Formula & System & Theory & Remark & Result \\
\hline
amorphous gallium zinc oxide with an atomic Ga:Zn ratio of 1:2 & O atom (neighbours Ga at 1.81 Å (which has 4 O), Ga at 1.82 Å (4 O), Zn at 2.01 Å (4 O); 3.4 Å from the defect) at an O vacancy holding one H (charge +1; as H on metal; the missing O was bonded to 1 Ga and 3 Zn; nearest metals Zn at 1.8 Å, Zn at 1.9 Å, Zn at 2.8 Å, Ga at 3.0 Å and Zn at 3.2 Å) & r2SCAN meta-GGA & not checked against measurements; a learned potential made the glass; includes a lasting rearrangement of the glass; without the cell's charged background, about 0.2 eV higher per unit of positive charge; with the core hole its sign may differ & initial-state O 1s binding energy relative to the average for oxygen in the defect-free film -0.09 eV; initial-state chemical shift of the O 1s XPS binding energy from the same atom's defect-free value -0.19 eV \\
amorphous In-Ga oxide (In:Ga = 1:2) & O atom (bonded to 1 In and 2 Ga; 3.53 Å from the defect) at an O vacancy holding one H (charge +1; as H on metal; the missing O was bonded to 1 In and 2 Ga; nearest metals Ga at 1.9 Å, In at 2.2 Å, Ga at 2.3 Å, Ga at 3.1 Å and Ga at 3.7 Å) & r2SCAN meta-GGA & not checked against measurements; a learned potential made the glass; without the cell's charged background, about 0.2 eV higher per unit of positive charge; with the core hole its sign may differ & initial-state O 1s binding energy relative to the average for oxygen in the defect-free film 0.60 eV; initial-state chemical shift of the O 1s XPS binding energy from the same atom's defect-free value 0.03 eV \\
amorphous In-Zn oxide (In:Zn = 1:5) & O atom (of a hydroxyl; neighbours Zn at 1.91 Å (which has 4 O), Zn at 1.94 Å (4 O), Zn at 2.13 Å (5 O); H at 0.994 Å; 0.99 Å from the defect) at interstitial H (charge -1; as a hydroxyl; nearest metals Zn at 2.0 Å, Zn at 2.3 Å, Zn at 2.5 Å, Zn at 2.5 Å and Zn at 2.8 Å) & r2SCAN meta-GGA & not checked against measurements; a learned potential made the glass; it may ionize in a larger cell; metals trap two of the electrons, and in HSE06 such forms are almost never as stable as charge +1; without the cell's charged background, about 0.2 eV higher per unit of positive charge; with the core hole its sign may differ & initial-state O 1s binding energy relative to the average for oxygen in the defect-free film 0.60 eV; initial-state chemical shift of the O 1s XPS binding energy from the same atom's defect-free value 0.52 eV \\
amorphous indium zinc oxide with an atomic In:Zn ratio of 2:1 & O atom (bonded to 3 In and 1 Zn; 2.76 Å from the defect) at an O vacancy holding one H (charge -1; as H on metal; the missing O was bonded to 4 In; nearest metals In at 1.7 Å, In at 2.4 Å, In at 2.5 Å, In at 2.5 Å and Zn at 2.8 Å) & r2SCAN meta-GGA & not checked against measurements; a learned potential made the glass; it may ionize in a larger cell; metals trap two of the electrons, and in HSE06 such forms are almost never as stable as charge +1; includes a lasting rearrangement of the glass; without the cell's charged background, about 0.2 eV higher per unit of positive charge; with the core hole its sign may differ & initial-state O 1s binding energy relative to the average for oxygen in the defect-free film 0.21 eV; initial-state chemical shift of the O 1s XPS binding energy from the same atom's defect-free value 0.46 eV \\
amorphous gallium zinc oxide with an atomic Ga:Zn ratio of 1:1 & O atom (bonded to 1 Ga and 3 Zn; 2.93 Å from the defect) at interstitial H (charge -1; as H on metal; nearest metals Zn at 1.6 Å, Ga at 1.8 Å, Zn at 2.4 Å, Ga at 3.0 Å and Zn at 3.1 Å) & r2SCAN meta-GGA & not checked against measurements; a learned potential made the glass; usually not the lowest form at this charge; without the cell's charged background, about 0.2 eV higher per unit of positive charge; with the core hole its sign may differ & initial-state O 1s binding energy relative to the average for oxygen in the defect-free film -0.46 eV; initial-state chemical shift of the O 1s XPS binding energy from the same atom's defect-free value -0.09 eV \\
a-In–Ga–Zn–O with cation ratio In:Ga:Zn = 2:3:1 & O atom (bonded to 1 In and 3 Ga; 3.94 Å from the defect) at interstitial H (charge -1; as H on metal; nearest metals Zn at 1.7 Å, Ga at 2.0 Å, In at 2.2 Å, In at 2.3 Å and Zn at 2.9 Å) & r2SCAN meta-GGA & not checked against measurements; a learned potential made the glass; usually not the lowest form at this charge; without the cell's charged background, about 0.2 eV higher per unit of positive charge; with the core hole its sign may differ & initial-state O 1s binding energy relative to the average for oxygen in the defect-free film 0.12 eV; initial-state chemical shift of the O 1s XPS binding energy from the same atom's defect-free value -0.18 eV \\
amorphous indium zinc oxide with an atomic In:Zn ratio of 1:2 & O atom (bonded to 1 In and 3 Zn; 3.35 Å from the defect) at interstitial H (charge +1; as a hydroxyl; nearest metals Zn at 2.4 Å, Zn at 2.4 Å, Zn at 2.5 Å, Zn at 2.6 Å and In at 2.8 Å) & r2SCAN meta-GGA & not checked against measurements; a learned potential made the glass; without the cell's charged background, about 0.2 eV higher per unit of positive charge; with the core hole its sign may differ & initial-state O 1s binding energy relative to the average for oxygen in the defect-free film 0.01 eV; initial-state chemical shift of the O 1s XPS binding energy from the same atom's defect-free value 0.04 eV \\
amorphous In-Zn oxide (In:Zn = 5:1) & O atom (bonded to 4 In; 3.92 Å from the defect) at an O vacancy (charge +2; the missing O was bonded to 4 In; nearest metals In at 2.3 Å, In at 2.7 Å, In at 2.7 Å, In at 2.9 Å and In at 3.5 Å) & r2SCAN meta-GGA & not checked against measurements; a learned potential made the glass; includes a lasting rearrangement of the glass; without the cell's charged background, about 0.2 eV higher per unit of positive charge; with the core hole its sign may differ & initial-state O 1s binding energy relative to the average for oxygen in the defect-free film -0.01 eV; initial-state chemical shift of the O 1s XPS binding energy from the same atom's defect-free value 0.02 eV \\
amorphous In-Ga oxide (In:Ga = 2:1) & O atom (bonded to 3 In and 1 Ga; to 2 In and 1 Ga without the defect; 2.71 Å from the defect) at an O vacancy with one H 2.6 Å away (charge -1; as H on metal; the missing O was bonded to 3 In and 1 Ga; the metals nearest to the vacant site are In at 1.7 Å, Ga at 2.2 Å, In at 2.2 Å, Ga at 2.5 Å and Ga at 3.5 Å) & r2SCAN meta-GGA & not checked against measurements; a learned potential made the glass; metals trap two of the electrons, and in HSE06 such forms are almost never as stable as charge +1; without the cell's charged background, about 0.2 eV higher per unit of positive charge; with the core hole its sign may differ & initial-state O 1s binding energy relative to the average for oxygen in the defect-free film -0.13 eV; initial-state chemical shift of the O 1s XPS binding energy from the same atom's defect-free value 0.23 eV \\
amorphous In$_{2}$O$_{3}$ (a-In$_{2}$O$_{3}$) & O atom (bonded to 3 In; to 4 In without the defect; 1.44 Å from the defect) at interstitial H (charge -1; as a hydroxyl; nearest metals In at 2.5 Å, In at 2.7 Å, In at 2.8 Å, In at 2.9 Å and In at 2.9 Å) & r2SCAN meta-GGA & not checked against measurements; a learned potential made the glass; it may ionize in a larger cell; metals trap two of the electrons, and in HSE06 such forms are almost never as stable as charge +1; includes a lasting rearrangement of the glass; without the cell's charged background, about 0.2 eV higher per unit of positive charge; with the core hole its sign may differ & initial-state O 1s binding energy relative to the average for oxygen in the defect-free film -0.29 eV; initial-state chemical shift of the O 1s XPS binding energy from the same atom's defect-free value -0.04 eV \\
amorphous indium gallium oxide with an atomic In:Ga ratio of 1:5 & O atom (bonded to 1 In and 2 Ga; 2.77 Å from the defect) at an O vacancy holding one H (charge -1; as H on metal; the missing O was bonded to 3 Ga; nearest metals Ga at 1.8 Å, Ga at 1.8 Å, Ga at 2.6 Å, Ga at 3.4 Å and Ga at 3.5 Å) & r2SCAN meta-GGA & not checked against measurements; a learned potential made the glass; metals trap two of the electrons, and in HSE06 such forms are almost never as stable as charge +1; includes a lasting rearrangement of the glass; without the cell's charged background, about 0.2 eV higher per unit of positive charge; with the core hole its sign may differ & initial-state O 1s binding energy relative to the average for oxygen in the defect-free film 0.20 eV; initial-state chemical shift of the O 1s XPS binding energy from the same atom's defect-free value 0.04 eV \\
amorphous gallium zinc oxide with an atomic Ga:Zn ratio of 2:1 & O atom (bonded to 2 Ga and 1 Zn; 2.76 Å from the defect) at an O vacancy with one H 2.2 Å away (charge -1; as H on metal; the missing O was bonded to 2 Ga and 1 Zn; the metals nearest to the vacant site are Ga at 1.2 Å, Zn at 1.9 Å, Ga at 2.4 Å, Ga at 2.7 Å and Zn at 3.1 Å) & r2SCAN meta-GGA & not checked against measurements; a learned potential made the glass; metals trap two of the electrons; without the cell's charged background, about 0.2 eV higher per unit of positive charge; with the core hole its sign may differ & initial-state O 1s binding energy relative to the average for oxygen in the defect-free film -0.03 eV; initial-state chemical shift of the O 1s XPS binding energy from the same atom's defect-free value 0.38 eV \\
amorphous indium zinc oxide with an atomic In:Zn ratio of 1:3 & O atom (bonded to 2 In and 3 Zn; to 2 In and 2 Zn without the defect; 2.80 Å from the defect) at interstitial H (charge -1; as a hydroxyl; nearest metals In at 2.4 Å, In at 2.5 Å, Zn at 2.6 Å, Zn at 2.8 Å and In at 3.0 Å) & r2SCAN meta-GGA & not checked against measurements; a learned potential made the glass; it may ionize in a larger cell; metals trap two of the electrons, and in HSE06 such forms are almost never as stable as charge +1; without the cell's charged background, about 0.2 eV higher per unit of positive charge; with the core hole its sign may differ & initial-state O 1s binding energy relative to the average for oxygen in the defect-free film -0.23 eV; initial-state chemical shift of the O 1s XPS binding energy from the same atom's defect-free value -0.01 eV \\
amorphous In-Ga-Zn oxide (In:Ga:Zn = 1:4:1) & O atom (bonded to 1 In and 2 Ga; 3.21 Å from the defect) at an O vacancy (charge +2; the missing O was bonded to 2 Ga and 1 Zn; nearest metals Zn at 2.0 Å, Ga at 2.4 Å, Ga at 3.0 Å, Zn at 3.5 Å and In at 3.6 Å) & r2SCAN meta-GGA & not checked against measurements; a learned potential made the glass; without the cell's charged background, about 0.2 eV higher per unit of positive charge; with the core hole its sign may differ & initial-state O 1s binding energy relative to the average for oxygen in the defect-free film 0.01 eV; initial-state chemical shift of the O 1s XPS binding energy from the same atom's defect-free value -0.09 eV \\
a-In–Ga–Zn–O with cation ratio In:Ga:Zn = 3:2:1 & O atom (bonded to 2 In and 2 Ga; 3.97 Å from the defect) at interstitial H (charge -1; as a hydroxyl; nearest metals In at 2.5 Å, In at 2.6 Å, Ga at 2.6 Å, In at 2.6 Å and In at 2.8 Å) & r2SCAN meta-GGA & not checked against measurements; a learned potential made the glass; it may ionize in a larger cell; metals trap two of the electrons, and in HSE06 such forms are almost never as stable as charge +1; without the cell's charged background, about 0.2 eV higher per unit of positive charge; with the core hole its sign may differ & initial-state O 1s binding energy relative to the average for oxygen in the defect-free film 0.39 eV; initial-state chemical shift of the O 1s XPS binding energy from the same atom's defect-free value 0.10 eV \\
amorphous InGaZnO$_{4}$ (a-InGaZnO$_{4}$) & O atom (bonded to 2 In and 1 Ga; to 3 In and 1 Ga without the defect; 3.57 Å from the defect) at interstitial H (charge +1; as a hydroxyl; nearest metals Ga at 2.3 Å, In at 2.5 Å, Zn at 2.5 Å, In at 2.8 Å and In at 3.4 Å) & r2SCAN meta-GGA & not checked against measurements; a learned potential made the glass; includes a lasting rearrangement of the glass; without the cell's charged background, about 0.2 eV higher per unit of positive charge; with the core hole its sign may differ & initial-state O 1s binding energy relative to the average for oxygen in the defect-free film -0.24 eV; initial-state chemical shift of the O 1s XPS binding energy from the same atom's defect-free value -0.58 eV \\
a-In–Ga–Zn–O with cation ratio In:Ga:Zn = 2:1:3 & O vacancy holding one H (charge -1; with two electrons trapped on metals) & r2SCAN meta-GGA & not checked against measurements; a learned potential made the glass; without the cell's charged background, about 0.2 eV higher per unit of positive charge; with the core hole its sign may differ; most sites may ionize in a larger cell; some sites aren't minima in HSE06; some sites include a lasting rearrangement of the glass; most sites are probably less stable than at charge +1 & initial-state ΔE$_{B}$(O 1s) (mean for the defect's O neighbors within 4 Å, referenced to the same atoms in the defect-free cell, averaged over 25 sites) -0.05 eV; ΔBE(O 1s) (initial state, with defect minus without for the same atoms, mean over O at r ≤ 4 Å from the defect, min over 25 sites) -0.15 eV; initial-state chemical shift of the O 1s binding energy (average for neighbouring O atoms up to 4 Å from the defect, relative to their own defect-free values, upper end of the range over 25 sites) 0.12 eV \\
amorphous In-Ga-Zn oxide (In:Ga:Zn = 1:3:2) & O atom (bonded to 1 Ga and 3 Zn; 2.88 Å from the defect) at interstitial H (charge -1; as H on metal; nearest metals Zn at 1.6 Å, Ga at 1.9 Å, Ga at 2.7 Å, Zn at 2.7 Å and Zn at 3.6 Å) & r2SCAN meta-GGA & not checked against measurements; a learned potential made the glass; usually not the lowest form at this charge; without the cell's charged background, about 0.2 eV higher per unit of positive charge; with the core hole its sign may differ & initial-state O 1s binding energy relative to the average for oxygen in the defect-free film 0.13 eV; initial-state chemical shift of the O 1s XPS binding energy from the same atom's defect-free value -0.23 eV \\
a-In–Ga–Zn–O with cation ratio In:Ga:Zn = 1:2:1 & O atom (bonded to 3 Ga; 3.48 Å from the defect) at an O vacancy (charge +2; the missing O was bonded to 1 In, 1 Ga and 1 Zn; nearest metals Ga at 1.9 Å, Zn at 2.1 Å, In at 3.0 Å, In at 3.1 Å and In at 3.4 Å) & r2SCAN meta-GGA & not checked against measurements; a learned potential made the glass; the structure isn't a minimum in HSE06; includes a lasting rearrangement of the glass; without the cell's charged background, about 0.2 eV higher per unit of positive charge; with the core hole its sign may differ & initial-state O 1s binding energy relative to the average for oxygen in the defect-free film 0.20 eV; initial-state chemical shift of the O 1s XPS binding energy from the same atom's defect-free value 0.00 eV \\
a-In–Ga–Zn–O with cation ratio In:Ga:Zn = 4:1:1 & O atom (bonded to 4 In and 1 Zn; 3.24 Å from the defect) at an O vacancy holding one H (charge -1; as H on metal; the missing O was bonded to 4 In; nearest metals In at 1.9 Å, In at 1.9 Å, In at 2.2 Å, In at 2.7 Å and In at 3.9 Å) & r2SCAN meta-GGA & not checked against measurements; a learned potential made the glass; it may ionize in a larger cell; metals trap two of the electrons, and in HSE06 such forms are almost never as stable as charge +1; without the cell's charged background, about 0.2 eV higher per unit of positive charge; with the core hole its sign may differ & initial-state O 1s binding energy relative to the average for oxygen in the defect-free film -0.03 eV; initial-state chemical shift of the O 1s XPS binding energy from the same atom's defect-free value -0.27 eV \\
amorphous gallium zinc oxide with an atomic Ga:Zn ratio of 5:1 & O atom (bonded to 3 Ga and 1 Zn; 3.83 Å from the defect) at interstitial H (charge +1; as a hydroxyl; nearest metals Ga at 2.5 Å, Ga at 2.6 Å, Ga at 3.1 Å, Ga at 3.4 Å and Ga at 3.5 Å) & r2SCAN meta-GGA & not checked against measurements; a learned potential made the glass; without the cell's charged background, about 0.2 eV higher per unit of positive charge; with the core hole its sign may differ & initial-state O 1s binding energy relative to the average for oxygen in the defect-free film 0.56 eV; initial-state chemical shift of the O 1s XPS binding energy from the same atom's defect-free value 0.30 eV \\
a-In–Ga–Zn–O with cation ratio In:Ga:Zn = 10:1:1 & O atom (bonded to 3 In and 1 Ga; 3.32 Å from the defect) at an O vacancy (charge 0; the missing O was bonded to 2 In, 1 Ga and 1 Zn; nearest metals In at 1.4 Å, Ga at 1.7 Å, In at 2.5 Å, Zn at 2.6 Å and In at 3.5 Å) & r2SCAN meta-GGA & not checked against measurements; a learned potential made the glass; with the core hole its sign may differ & initial-state O 1s binding energy relative to the average for oxygen in the defect-free film 0.01 eV; initial-state chemical shift of the O 1s XPS binding energy from the same atom's defect-free value -0.04 eV \\
amorphous indium gallium oxide with an atomic In:Ga ratio of 3:1 & O atom (bonded to 4 In; 2.72 Å from the defect) at an O vacancy with one H 3.2 Å away (charge -1; as H on metal; the missing O was bonded to 4 In; the metals nearest to the vacant site are In at 1.8 Å, In at 1.8 Å, In at 2.4 Å, In at 3.8 Å and In at 3.8 Å) & r2SCAN meta-GGA & not checked against measurements; a learned potential made the glass; metals trap two of the electrons, and in HSE06 such forms are almost never as stable as charge +1; without the cell's charged background, about 0.2 eV higher per unit of positive charge; with the core hole its sign may differ & initial-state O 1s binding energy relative to the average for oxygen in the defect-free film -0.56 eV; initial-state chemical shift of the O 1s XPS binding energy from the same atom's defect-free value -0.36 eV \\
amorphous In-Ga-Zn oxide (In:Ga:Zn = 1:3:6) & O atom (bonded to 1 Ga and 2 Zn; 2.81 Å from the defect) at interstitial H (charge -1; as H on metal; nearest metals Zn at 1.6 Å, Zn at 1.8 Å, Ga at 2.5 Å, Zn at 3.1 Å and Zn at 3.3 Å) & r2SCAN meta-GGA & not checked against measurements; a learned potential made the glass; usually not the lowest form at this charge; without the cell's charged background, about 0.2 eV higher per unit of positive charge; with the core hole its sign may differ & initial-state O 1s binding energy relative to the average for oxygen in the defect-free film -0.39 eV; initial-state chemical shift of the O 1s XPS binding energy from the same atom's defect-free value 0.16 eV \\